Simulation summary

O vacancy with added H near the amorphous HfO2/amorphous Al2O3 interface, 5.5 Å into the amorphous HfO2 from interface 1
functional: DFT (r2SCAN)
remark: one site in one model; a lower structure may be missing; the passivant doesn't stay bonded at the defect; includes a wider rearrangement of the stack; an unsure charge correction; not checked against measurements
H binding energy relative to interstitial H 5.8 Å into a-HfO2, positive if bound, EF at the VBM of a-HfO2: -0.14 eV
H dissociation energy to interstitial H 5.8 Å into a-HfO2, EF at mid-gap of a-HfO2: -0.14 eV